When monoclinic cadmium mercury zinc selenide (Cd3HgZnSe5) (Cm) is calculated with GGA-PBEsol (remark: doubtful: the gap is so narrow that the bands may be inverted), the electron band mass is 0.03 mₑ. When SrPb (P21/m) is calculated with r²SCAN, the mean density of states in a window of roughly ±0.4 eV centred on EF is 0.395 states/eV per atom. When tetragonal Co-Ni-Al compound CoNi2Al3 (P4/mmm) is calculated with MEAM (force field) (remark: doubtful: it relaxed to a cell whose proportions differ from the given one's by over 8%), the atomic volume is 11.9 A^3/atom. We ran GGA-PBE on Pb substituting for Sn (next to 4 Au and 2 Cu) in AuCuSnBi (Pmm2) (12.5% Pb) and found that its mean density of states in a window of roughly ±0.4 eV centred on EF is 0.388 states/eV per atom. We ran r²SCAN0 on Sn replacing Al (Sn_Al) in trigonal lithium aluminum disulfide (LiAlS2) (P3m1) (substituted fraction x = 1/9) and found that its computed HOMO-LUMO gap is 1.700 eV, its total spin magnetic moment of the cell is 1 μ_B and its largest local magnetic moment (spin contribution) is 0.242 μ_B. We ran GGA-PBEsol on a (0001)-oriented surface of hcp elemental cadmium (7.9-Å-thick slab) and found that its average nearest-neighbor distance is 2.992 Å, its distance between the top and bottom atomic planes of the slab is 5.456 Å and its minimum nearest-neighbour distance is 2.992 Å. When rhombohedral Ge4TeSe3 (R3m) is calculated with r²SCAN (remark: doubtful: it relaxed to a cell whose proportions differ from the given one's by over 8%), the computed Eg is 0.34 eV. We ran DFT-LDA on a (100)-oriented surface of tetragonal WGeSi (I4mm) (4.9-Å-thick slab) and found that its mean density of states in a window of roughly ±0.2 eV centred on EF is 0.487 states/eV per atom. We ran GGA-PBEsol on a neutral Al vacancy (site 1 of 3) in In2Al3As2Sb3 (Cm) (30-atom cell, from the pure elements) (remark: doubtful) and found that its energy of formation is 2.60 eV. When monoclinic W4Se5Te3 (Pm) is calculated with rVV10, the computed largest gap near EF is 0.828 eV and the computed HOMO-LUMO gap is 0.828 eV. When a (100)-oriented surface of orthorhombic indium gallium arsenide (InGaAs2) (Pmn21) (8.3-Å-thick slab) is calculated with HSEsol, the electron affinity is 3.74 eV. When C replacing N (C_N) in monoclinic lithium nitride hydride (Li4NH) (C2/c) (substituted fraction x = 1/4) is calculated with r²SCAN+D3(BJ), the computed largest gap near EF is 0.650 eV and the computed HOMO-LUMO gap is 0.491 eV. When a neutral Zr vacancy in HfZr3N4 (Pm-3m) (32-atom cell, from the pure elements) is calculated with GGA-PBEsol, the energy of formation is 3.42 eV. When a (10-10)-oriented surface of hexagonal strontium arsenide (SrAs) (P-62m) (14.3-Å-thick slab) is calculated with GGA-PBEsol, the WF is 2.65 eV. When a neutral vacant Ba site (Va_Ba) (site 2 of 2) in trigonal barium zirconium tin oxide (Ba3ZrSn2O9) (P-3m1) (45 atoms per supercell) is calculated with GGA-PBEsol (remark: doubtful: the moment doesn't fit the electron count, so bands are partly filled on this k-mesh), the total spin magnetic moment of the cell is 1.864 μ_B and the largest local magnetic moment (spin contribution) is 0.085 μ_B. When a neutral P-on-Ti antisite in a sheet of TiPBr (36-atom cell) is calculated with DFT-LDA (remark: doubtful), the WF is 4.78 eV.